Simulation summary

BEEF-vdW on rescaled rev-vdW-DF2 geometries run on Cl substituting for one Si atom at a depth of 5.1 Å in Si/Ti-terminated Ti5Si3(0001) (remark: the same calculation in rev-vdW-DF2 missed its lab check on pure metals) finished: reaction energy for substituting Cl for Si, consuming HCl(g) and yielding ½ H2(g) and Si(s) = 2.44 eV
rev-vdW-DF2 run on (112) slab of tetragonal WSi2 with one Ta atom substituted at the W site 5.1 Å below its Si-terminated surface (remark: this method missed its lab check on pure metals) finished: substitution energy E_sub (Ta on the W site, elemental solid reference states) = -0.08 eV
r2SCAN+rVV10 on rescaled rev-vdW-DF2 geometries run on Al(111) slab with a single Mn-for-Al substitution at 4.7 Å depth (remark: the same calculation in rev-vdW-DF2 missed its lab check on pure metals) finished: Mn-for-Al replacement energy relative to a single Mn atom in vacuum and solid Al = -3.98 eV
RPBE on rescaled rev-vdW-DF2 geometries run on Pd(111) with one top-layer Pd atom replaced by F, F relaxes off the site (remark: the same calculation in rev-vdW-DF2 missed its lab check on pure metals) finished: reaction energy for substituting F for Pd, consuming HF(g) and yielding ½ H2(g) and Pd(s) = 1.26 eV, solute segregation energy (zero at the corresponding site 4.5 Å deep, negative where this site is more stable) = -1.61 eV